Calculated properties

Na5Tb4Si4O16F (I-4)
functional: r2SCAN, quasi-harmonic to first order
r²SCAN orientation-averaged coefficient of linear thermal expansion at 300 K: 10.1 ppm/°C
mean linear CTE (300–1000 K, r2SCAN): 11.4 ppm/°C
Grüneisen γ (300 K, r²SCAN): 1.37
isochoric temperature derivative of pressure at 300 K from r2SCAN: 3.46 MPa/K

andalusite (Al2SiO5)
functional: r2SCAN, quasi-harmonic to first order
r²SCAN orientation-averaged coefficient of linear thermal expansion at 300 K: 6.0 ppm/°C
mean linear CTE (300–1000 K, r2SCAN): 7.8 ppm/°C
Grüneisen γ (300 K, r²SCAN): 1.14
isochoric temperature derivative of pressure at 300 K from r2SCAN: 2.70 MPa/K
coefficient of thermal expansion αa in the a direction at 300 K calculated with r2SCAN: 10.9 ppm/°C
linear thermal expansion coefficient along the b axis at 300 K (r2SCAN): 6.8 ppm/°C
measured: linear thermal expansion coefficient 8.7 10⁻⁶/K (andalusite, 298 to 573 K), Grüneisen parameter 1.283 (andalusite, 298 K), linear thermal expansion coefficient 6.2 10⁻⁶/K (andalusite, 293 to 1273 K)